First-principles data

Calculations on Ba2Zn2P2O in C2/m, monoclinic with HSE06+SOC yield an intrinsic Seebeck coefficient at 900 K of -420 uV/K.

With r2SCAN meta-GGA, we obtain for Er3BeCrS7 in P63, hexagonal (300 K) a phonon frequency below which 50% of the heat is carried for a grain size of 100 nm of 44 1/cm and a phonon frequency below which 90% of the heat is carried for a grain size of 100 nm of 199 1/cm.

With r2SCAN+U, we obtain for Bi2FeIrO8 in Cmmm, orthorhombic (remark: has imaginary modes) a largest imaginary phonon frequency of -142 1/cm.

Calculations on CuP4Se4I in Cmce with r2SCAN+rVV10 yield a copper phonon band centre of 137 1/cm, a phosphorus phonon band centre of 313 1/cm, a selenium phonon band centre of 137 1/cm and an iodine phonon band centre of 77 1/cm.

Calculations on bct Fe3B (300 K) with r2SCAN meta-GGA (remark: metallic, and in good metals electrons carry most of the heat; the lattice part leaves out scattering by electrons, so may be too high) yield a lattice thermal conductivity (κl) along [100] of 9.6 W/m-K, a lattice thermal conductivity κl in the b direction of 9.6 W/m-K and a κ_lat (c axis) of 11 W/m-K.

With r2SCAN meta-GGA, we obtain for W3Mn3C in Fd-3m, cubic a single-axis rms displacement u_rms (W, 298 K) of 0.056 Å, a single-axis rms displacement u_rms (Mn, 298 K) of 0.060 Å and a single-axis rms displacement u_rms (C, 298 K) of 0.061 Å.

With r2SCAN meta-GGA, we obtain for YWN3 in R3c (at 600 K) a lattice thermal conductivity along the a axis within a single 100 nm grain of 3.5 W/m-K, a grain-interior phonon thermal conductivity parallel to b at 100 nm grain size of 3.5 W/m-K and a lattice thermal conductivity κL of an individual 100 nm crystallite along the c axis of 2.7 W/m-K.

Calculations on beta-NaFeO2-type LiGaS2 (300 K) with r2SCAN meta-GGA yield a cubic anharmonicity of the forces at classical thermal amplitudes as a percentage of the harmonic term of 20, a % of heat-carrying phonon scattering from 4ph processes of 11 and an off-diagonal contribution to lattice thermal conductivity in percent of 1.

With r2SCAN+SOC, we obtain for n-type carriers in BaMg(SeO4)2 in R-3, rhombohedral a S (600 K, doping 1e+18 cm⁻³) of -509 uV/K, a S (600 K, doping 1e+19 cm⁻³) of -313 uV/K and a S (600 K, doping 1e+20 cm⁻³) of -136 uV/K.

Calculations on BaAg2MgV2O8 in P-3, trigonal with r2SCAN meta-GGA yield an ε∞ of 4.21, an ionic permittivity of 10.4, a real part of the refractive index of 2.05, a n_max − n_min of 0.017, an optical reflectivity at photon energies below Eg of 0.119 and an αe of 23.4 Å³ per formula unit.

With r2SCAN+SOC, we obtain for p-type carriers in LaOS in Cmce, orthorhombic a S (900 K, doping 1e+18 cm⁻³) of 656 uV/K, a S (900 K, doping 1e+19 cm⁻³) of 458 uV/K, a S (900 K, doping 1e+20 cm⁻³) of 260 uV/K and a S (900 K, doping 1e+21 cm⁻³) of 75 uV/K.

With r2SCAN+U and HSE06, we obtain for CeZrF7 in P21 (remark: signs depend on the cell's orientation) a piezoelectric constant d34 of -0.9 pC/N and a piezoelectric constant d36 of 1.1 pC/N.